DFT results

When La2TiN3(1 0 -1) in C2/c, no. 15 is calculated with DFT-r2SCAN, the workfunction is 2.18 eV.
We ran DFT-r2SCAN on ZrNb2C2(1 3 1) in C2/c, no. 15 and found that its workfunction is 3.70 eV.
We ran DFT-r2SCAN on CoAlSi(2 1 2) in Pnma, no. 62 (spin-restricted) and found that its workfunction is 4.64 eV.
When the (20-23) surface of hexagonal Mg2Ni in P6222 (no spin) is calculated with DFT-r2SCAN, the workfunction is 3.74 eV.
When NaTa3N5(1 1 0) in Cmcm, no. 63 is calculated with DFT-r2SCAN, the workfunction is 2.14 eV.
When Cu2Au5(1 0 3) in I4/mmm, no. 139 is calculated with DFT-r2SCAN, the workfunction is 4.88 eV.
We ran DFT-r2SCAN on the (100) surface of MnPtSb in F-43m and found that its workfunction is 4.60 eV.
We ran DFT-r2SCAN on SmRu2Si2(0 0 1) in I4/mmm, no. 139 and found that its workfunction is 2.29 eV.
We ran r²SCAN+rVV10 on Hf2Fe3Si(21-30) in P6_3/mmc, no. 194 and found that its workfunction is 4.08 eV.
We ran DFT-r2SCAN on BaAu5(11-21) in P6/mmm, no. 191 and found that its workfunction is 3.75 eV.
When RbMg4Sn3(1 0 1) in P4/mmm, no. 123 is calculated with DFT-r2SCAN, the workfunction is 2.98 eV.
When Hf2Ni(1 0 0) in I4/mcm, no. 140 (spin-restricted) is calculated with DFT-r2SCAN, the workfunction is 3.82 eV.
We ran DFT-r2SCAN on Co4Ni3(0 0 1) in I4/mmm, no. 139 and found that its workfunction is 4.64 eV.
When Fe8Co2Cu(4 0 -3) in C2/m, no. 12 is calculated with DFT-r2SCAN, the workfunction is 4.83 eV.
We ran DFT-r2SCAN on Heusler ScAu2Al(2 1 1) and found that its workfunction is 3.99 eV.
When the (214) surface of Sc4NiAu3 in P4/mmm (no spin) is calculated with DFT-r2SCAN, the workfunction is 3.46 eV.